V4O7F5 (space group P1) / r²SCAN+U and HSE06 (remark: signs depend on the cell's orientation) / piezoelectric constant e11 0.32 C/m² / piezoelectric constant e12 -0.07 C/m² / piezoelectric constant e13 -0.24 C/m² / piezoelectric constant e14 0.07 C/m² / piezoelectric constant e15 -0.73 C/m² / piezoelectric constant e16 -0.39 C/m²
CsSi(P2O7)F (space group P21) / DFT (r2SCAN) (remark: signs depend on the cell's orientation) / piezoelectric constant e34 -0.17 C/m² / piezoelectric constant e36 -0.02 C/m²
Sc2HfVO6 (space group R3) / r²SCAN+U and HSE06 (remark: signs depend on the cell's orientation) / piezoelectric constant e11 0.17 C/m² / piezoelectric constant e14 0.16 C/m² / piezoelectric constant e15 -0.18 C/m² / piezoelectric constant e22 -0.07 C/m² / piezoelectric constant e31 -0.09 C/m² / piezoelectric constant e33 0.14 C/m²
Nd4O4Se3 (space group Amm2) / DFT (r2SCAN) (remark: signs depend on the cell's orientation) / piezoelectric constant e15 1.29 C/m² / piezoelectric constant e24 -0.02 C/m² / piezoelectric constant e31 0.18 C/m² / piezoelectric constant e32 -0.08 C/m² / piezoelectric constant e33 0.03 C/m²
CsVO2(SeO3) (space group P2_1) / DFT (r2SCAN) (remark: signs depend on the cell's orientation) / piezoelectric constant e34 0.03 C/m² / piezoelectric constant e36 0.03 C/m²
Ca(SCN)2·4H2O (space group P3_221) / r²SCAN+rVV10 and r²SCAN (remark: signs depend on the cell's orientation) / piezoelectric constant e11 -0.02 C/m² / piezoelectric constant e14 0.00 C/m²
CaTeO3 (space group P21) / DFT (r2SCAN) (remark: signs depend on the cell's orientation) / piezoelectric constant e34 -0.09 C/m² / piezoelectric constant e36 0.08 C/m²
InPSe3S (space group P1) / r²SCAN+rVV10 and r²SCAN (remark: signs depend on the cell's orientation) / piezoelectric constant e31 0.14 C/m² / piezoelectric constant e32 -0.18 C/m² / piezoelectric constant e33 -0.05 C/m² / piezoelectric constant e34 0.01 C/m² / piezoelectric constant e35 0.05 C/m² / piezoelectric constant e36 -0.16 C/m²
Cu3NbSeS3 (space group R3m) / DFT (r2SCAN) (remark: signs depend on the cell's orientation) / piezoelectric constant e15 -0.06 C/m² / piezoelectric constant e22 -0.10 C/m² / piezoelectric constant e31 -0.07 C/m² / piezoelectric constant e33 0.07 C/m²
ZnTiAs2O6 (space group Cm) / DFT (r2SCAN) (remark: signs depend on the cell's orientation) / piezoelectric constant e31 -0.69 C/m² / piezoelectric constant e32 -0.68 C/m² / piezoelectric constant e33 -0.58 C/m² / piezoelectric constant e35 -0.09 C/m²
Bi4MgO8 (space group P1) / DFT (r2SCAN) (remark: signs depend on the cell's orientation) / piezoelectric constant e21 -0.17 C/m² / piezoelectric constant e22 0.09 C/m² / piezoelectric constant e23 0.60 C/m² / piezoelectric constant e24 0.74 C/m² / piezoelectric constant e25 -0.61 C/m² / piezoelectric constant e26 -0.74 C/m²
Li7TaO6 (space group R3) / DFT (r2SCAN) (remark: signs depend on the cell's orientation) / piezoelectric constant e11 0.34 C/m² / piezoelectric constant e14 0.04 C/m² / piezoelectric constant e15 -0.27 C/m² / piezoelectric constant e22 -0.41 C/m² / piezoelectric constant e31 -0.12 C/m² / piezoelectric constant e33 -0.06 C/m²
Ba3SrMg2Si4O14 (space group Cm) / DFT (r2SCAN) (remark: signs depend on the cell's orientation) / piezoelectric constant e31 0.17 C/m² / piezoelectric constant e32 -0.12 C/m² / piezoelectric constant e33 0.01 C/m² / piezoelectric constant e35 0.04 C/m²
dirubidium disulfide (Rb2S2) (space group P-62m) / r²SCAN+rVV10 and r²SCAN (remark: signs depend on the cell's orientation) / piezoelectric constant e11 -0.04 C/m²
BaAgPdF6 (space group P1) / r²SCAN and HSE06 (remark: signs depend on the cell's orientation) / piezoelectric constant e21 0.06 C/m² / piezoelectric constant e22 -0.09 C/m² / piezoelectric constant e23 0.16 C/m² / piezoelectric constant e24 0.14 C/m² / piezoelectric constant e25 0.01 C/m² / piezoelectric constant e26 0.04 C/m²
AlSiP (space group P3m1) / DFT (r2SCAN) (remark: signs depend on the cell's orientation) / piezoelectric constant e15 0.00 C/m² / piezoelectric constant e22 -0.01 C/m² / piezoelectric constant e31 -0.02 C/m² / piezoelectric constant e33 0.04 C/m²